Simulation summary

According to LAK, neutral Pt on the Sb site in lithium magnesium platinum antimonide LiMgPtSb (F-43m) (supercell size: 32 atoms, reference: pure elements) (remark: doubtful: it includes the strain energy of another functional's geometry) has a formation energy E_f of -0.6 eV. At the MACE-MPA-0 (machine-learned potential) level, a neutral vacancy on the Rb sublattice in ordered Cs0.5Rb0.5TlI2 (P2/m) (supercell size: 32 atoms, reference: pure elements) shows a formation energy E_f of 2.5 eV. According to PET-MAD-S 1.6 (machine-learned potential), a neutral P vacancy in LaPdGeP (P4/nmm) (32-atom cell, from the pure elements) has a formation energy E_f of 1.6 eV. At the GGA-PBEsol level, a neutral vacancy on the As sublattice (next to 4 In) in In5Ga2As3Sb4 (Cm) (supercell size: 42 atoms, reference: pure elements) (remark: doubtful) shows a formation energy E_f of 1.9 eV. According to SOGGA11, a neutral vacancy on the Te sublattice (site 1 of 4) in SnGe5Te6 (Pm) (supercell size: 24 atoms, reference: pure elements) (remark: doubtful: it includes the strain energy of another functional's geometry) has a formation energy E_f of 2.1 eV. At the r²SCAN level, a neutral F interstitial in InMnGaF6 (P312) (27-atom cell, from the pure elements) shows a formation energy E_f of -1.9 eV. At the DFT-LDA level, a neutral P vacancy (site 4 of 8) in In3Ga2Al3P8 (Pm) (32-atom cell, from the pure elements) (remark: doubtful: it includes the strain energy of another functional's geometry) shows a formation energy E_f of 2.6 eV. At the PET-OMat-S (machine-learned potential) level, a neutral Ti interstitial in Zr2Ti3Al (P-62c) (36-atom cell, from the pure elements) shows a formation energy E_f of 2.6 eV. At the r²SCAN+SOC level, neutral N on the C site in Hf4Ti2CN5 (P3m1) (supercell size: 48 atoms, reference: pure elements) (remark: doubtful: it includes the strain energy of another functional's geometry) shows a formation energy E_f of -1.5 eV. According to GGA-PBEsol, a neutral vacancy on the Ir sublattice in Ti-Mo-Ir compound TiMo5Ir2 (P-4m2) (supercell size: 32 atoms, reference: pure elements) has a formation energy E_f of 4.0 eV. According to GGA-PBEsol, a neutral vacancy on the Ra sublattice in radium silver tin selenide RaAg2SnSe4 (I222) (supercell size: 32 atoms, reference: pure elements) has a formation energy E_f of 5.4 eV. According to SevenNet-l3i5 (machine-learned potential), a neutral O interstitial in ScSe (P63/mmc) (36-atom cell, Sc-rich) has a formation energy E_f of -3.4 eV. According to PET-OMAD-S (machine-learned potential), a neutral Ti-on-Ir antisite in MgTiIrRh (F-43m) (32-atom cell, from the pure elements) has a formation energy E_f of 2.5 eV. According to r²SCAN, a neutral B interstitial in Sr3Ta2O7 (I4/mmm) (24-atom cell, from the pure elements) has a formation energy E_f of 1.0 eV. At the GGA-PBEsol level, a neutral vacancy on the Nb sublattice in A15 Nb3Sb (niobium-rich, 32 atoms/cell) shows a formation energy E_f of 2.7 eV. At the r²SCAN+D3(BJ)-ATM level, neutral interstitial Hf in ordered HfS1.5Se0.5 (Pm) (supercell size: 24 atoms, reference: pure elements) shows a formation energy E_f of -0.9 eV.